Q: What does r2SCAN meta-GGA give for ZrO₂ (P4₂/nmc) (tetragonal structure, in tension along [001], other stresses relaxed)?
A: The true axial stress σ_t under 1% tensile strain is 2.71 GPa and the true axial stress σ_t under 2.5% tensile strain is 6.21 GPa.